Compound	Space group	System	Functional	Remark	Result
non-crystalline Ga2O3	-	Ga atom (bonded to 4 O; 3.94 Å from the defect) at an O vacancy (charge +2; the missing O was bonded to 3 Ga; nearest metals Ga at 1.6 Å, Ga at 2.0 Å, Ga at 2.1 Å, Ga at 3.6 Å and Ga at 3.6 Å)	r2SCAN	such values missed their lab check; a learned potential made the glass; includes a lasting rearrangement of the glass; the sign means little, as η is near 1	⁷¹Ga NMR quadrupolar coupling parameter C_Q 14.5 MHz; EFG asymmetry parameter η 0.94
hafnia (HfO2)	Pca21	F on the O site paired with F on the O site (F_O–F_O), charge -1, spin 1/2, on the O site with 3 Hf at a mean 2.10 Å and the O site with 4 Hf at a mean 2.18 Å, about C1 symmetry, nucleus: Hf with 6 O at 2.09 to 2.26 Å, 3.19 Å from the atom with the most spin	r2SCAN on HSE06 geometries	hardly checked against measurements for such a metal; this charge is never the stable one; the electron may be partly the host's own; the orbital term is left out, and may be large; the isotropic part lacks core polarization	¹⁷⁷Hf Fermi contact hyperfine interaction -35.0 MHz; ¹⁷⁷Hf dipolar HFC A_dip (A∥ = A_iso + 2A_dip) 5.78 MHz
rhenium (Re)	P63/mmc	Os diffusion by exchange with a vacancy, on Re's site, paired with a vacancy of Re	r2SCAN	-	net Bader charge of the Os atom in the transition state -0.42 e; local magnetic moment on Os in the transition state 0 μB; V_rel (saddle point) -3.1 Å^3; closest Os-Re contact in the saddle-point configuration 2.54 Å
formation of H2SO4 and SiF2(OH)(OCH2SiH3) from S(O)2(OH)(OOH) and SiF2(OH)(CH2SiH3) in aqueous solution	-	undissociated molecules at 1 mol/L in pure water, no explicit solvent	r2SCAN-D4/SMD//B3LYP-D4	checked against only a few measurements	free energy of reaction ΔGr (T = 25 °C) -307.6 kJ mol⁻¹
clean InAs(001)-β2(2×4)	-	reaction In(CH3)3(g) → In(CH3)2* + CH3* (dissociative adsorption) at the two atoms of one dimer (bare As and bare As), the dimer is a top one, 2.96 nm² cell	transition-state theory on RPBE//r2SCAN+rVV10	r2SCAN+rVV10 missed its lab check on barriers; a barrierless path may exist	base-10 logarithm of the per-site rate (s⁻¹, per free site) of barrier crossing from the gas at 1 Torr and 400 °C -9.2; base-10 logarithm of the per-site rate (s⁻¹, per free site) of barrier crossing from the gas at 1 Torr and 550 °C -7.3; base-10 logarithm of the per-site rate (s⁻¹, per free site) of barrier crossing from the gas at 1 Torr and 700 °C -6.0
β-silicon nitride	-	Se on the N site (Se_N), 2c (on the threefold axis) N site, charge -1	HSE06 (partly with r2SCAN force constants) + T-matrix	not checked against measurements; the defect's scattering is probably a little low; a charged defect's resonance can depend on the cell's size; this method makes the pure crystal's conductivity far too high	lowest resonance frequency in phonon scattering from the phase shifts, including broad resonances 4.2 THz
single In atom adsorbed at a close-packed step of Ir(100)	-	-	transition-state theory on RPBE with r2SCAN+rVV10's prefactor	the same calculation in r2SCAN+rVV10 missed its lab check on barriers	terrace site-to-site jump frequency per path at 25 °C 210000 s⁻¹; terrace site-to-site jump frequency per path at 100 °C 6e+06 s⁻¹; terrace site-to-site jump frequency per path at 250 °C 2.8e+08 s⁻¹; terrace site-to-site jump frequency per path at 400 °C 2.3e+09 s⁻¹
alpha-aluminum oxide	-	interstitial H paired with Si on the Al site (H_i–Si_Al), net spin 0 μB at charge 0 and 1 μB at charge -1	DD-r2SCAN	-	configuration coordinate displacement ΔQ for the 0/-1 transition 1.58 amu^½ Å; maximum atomic displacement between charge states 0 and -1 0.16 Å
cubic Sc2O3	Ia-3	interstitial Ag, in the lowest form on its migration path	r2SCAN	a rival form or path lies close; not checked against measurements	relaxation volume for q = +1, EF at the VBM 14.3 Å^3; defect relaxation volume in charge state +1 at EF = E_CBM 15.6 Å^3
*RuF5 + *AlH3 → *AlH3F + *RuF4 on the mixed Al/Ru-terminated RuAl(110) surface	-	-	harmonic transition-state theory on r2SCAN+rVV10//rev-vdW-DF2	the same calculation in rev-vdW-DF2 missed its lab check on barriers; the energy of spin polarization is rev-vdW-DF2's; the slab's lower magnetic state isn't used	log10 of the site-normalized backward rate constant in s⁻¹ at unit coverages, 300 °C 0.9
amorphous Ru37Ta37N26 with one Ta atom replaced by Li	-	mean over sites	PBEsol on r2SCAN geometries	not checked against measurements; a learned potential made the glass; other atoms move most in some hops; some hops end in hardly any well; only 2 sites gave a value; sites were chosen for an easy hop of the host's atom	migration energy for exchange with a neighbouring Ta vacancy 0.22 eV; activation energy offset from tantalum self-diffusion by vacancy hopping (migration energy difference minus vacancy binding energy) -1.23 eV
C	Fd-3m	S on C's site next to a vacancy of C, charge -1, spin 1/2, about D3d symmetry	HSE06	-	sum of C atomic spin populations 0.84 electrons; sum of S atomic spin populations 0.17 electrons
isolated Re atom on defective free-standing ML 1H-MoTe2 (one V_Te, upper Te sublayer)	-	-	RPBE on r2SCAN+rVV10 geometries	the same calculation in r2SCAN+rVV10 missed its lab check	E_sheet + E_free atom − E_sheet+atom at the most stable site 4.96 eV; energy at the most stable site relative to an adatom on the pristine sheet -4.22 eV
a-InZnO (In:Zn = 1:3)	-	O atom (bonded to 1 In and 3 Zn; 3.39 Å from the defect) at interstitial H (charge +1; as a hydroxyl; nearest metals Zn at 2.3 Å, Zn at 2.4 Å, In at 2.7 Å, Zn at 2.9 Å and Zn at 3.2 Å)	LAK on r2SCAN geometries	such values missed their lab check; a learned potential made the glass; includes a lasting rearrangement of the glass	¹⁷O quadrupole coupling constant (C_Q) 2.31 MHz
HCOOH* → CHOH* + O* on Mo(110) precovered with 5.3 I/nm²	-	1.12 nm² cell	harmonic transition-state theory on RPBE//rev-vdW-DF2	any barrier to entering the layer is left out	log10 of the reactive uptake coefficient at 300 °C, excluding site blocking by the layer -9.4
ZB gallium arsenide	-	Mn on the Ga site (Mn_Ga), charge -1, spin 5/2, about Td symmetry, nucleus: As with 4 Ga at 2.45 to 2.46 Å, 10.13 Å from the atom with the most spin, mean of 12 alike	DD-PBE0 on HSE06 geometries	the isotropic part lacks core polarization	⁷⁵As isotropic hyperfine coupling constant a_iso 1.19 MHz; axial hyperfine interaction parameter b for ⁷⁵As (where A∥ = a + 2b) 0.10 MHz